Computed values

Q: What does r²SCAN on r²SCAN+rVV10 geometries give for a surface Ir atom (bonded to 9 Ir, and to Cl and Hf of the adsorbate; 0.1 Å above the adsorbate-free surface's top heavy atom) beside the adsorbed product of the step HfCl4 → HfCl3* + Cl* on clean (111) surface of iridium (adsorbate coverage of 0.98 per nm²) (remark: the product may have lower forms)?
A: The Bader charge on Ir in the ground state is -0.01 e and the net Bader charge of the core-ionized iridium atom, core-hole charge included is -0.15 e.